DFT results

With r2SCAN, we obtain for Ta3W3Mo2 in Cmm2 a cell parameter a of 3.196 Å, a lattice parameter b of 4.582 Å, a c-axis length of 18.05 Å, a mass density of 16.17 g cm⁻³ and a mean NN distance of 2.740 Å.